Computed values

formula & space group & case & functional & remark & result \\
\hline
additional gold atom in the amorphous As2Se3 matrix & - & EF − E_VBM = Eg/2 & r2SCAN & this method missed its lab check; a learned potential made the glass; no lower charge was tried; the guest binds to a flaw of the glass in some cells & energetically favoured charge state -1 e \\
GaN & P63mc & Na on Ga's site at the threading screw (c-type) dislocation, Burgers vector [0001], line along [0001], lowest core structure found, one defect per 10.4 Å of line & HSE06 on r2SCAN geometries & not checked against measurements & stable q (core site, EF − EV = Eg/2) 1 e; lowest-formation-energy charge state in the bulk crystal, EF at midgap -2 e; Fermi level above the bulk VBM at which the defect at the core changes between charge states +1 and 0 1.88 eV; Fermi level above the bulk VBM at which the defect at the core changes between charge states 0 and -2 2.24 eV; charge transition level ε(+1/0) in the bulk, relative to the VBM 0.51 eV; charge transition level ε(0/-1) in the bulk, relative to the VBM 0.97 eV \\
additional copper atom in the amorphous La2O3 matrix & - & EF − E_VBM = Eg/2 & PBEsol on r2SCAN geometries & not checked against measurements; a learned potential made the glass & energetically favoured charge state 1 e \\
an extra Li atom in amorphous Y2Si2O7 & - & Fermi level at mid-gap & r2SCAN+rVV10 on r2SCAN geometries & not checked against measurements; a learned potential made the glass & energetically favoured charge state 1 e \\
an extra Cu atom in amorphous SiO2 of ordinary density, built by bond switching & - & Fermi level at mid-gap & DD-PBE0 on r2SCAN geometries & not checked against measurements; the glass is a bond-switching model & energetically favoured charge state 1 e \\
additional lithium atom in the amorphous Al3O3N matrix & - & EF − E_VBM = Eg/2 & r2SCAN & not checked against measurements; a learned potential made the glass & energetically favoured charge state 1 e \\
additional aluminum atom in the amorphous Na2Si2O5 matrix & - & EF − E_VBM = Eg/2 & DD-PBE0 on r2SCAN geometries & not checked against measurements; a learned potential made the glass & energetically favoured charge state 3 e \\
additional lithium atom in an amorphous SiOCN matrix containing 11% hydrogen & - & EF − E_VBM = Eg/2 & PBEsol on r2SCAN geometries & not checked against measurements; the glass is a bond-switching model & energetically favoured charge state 1 e \\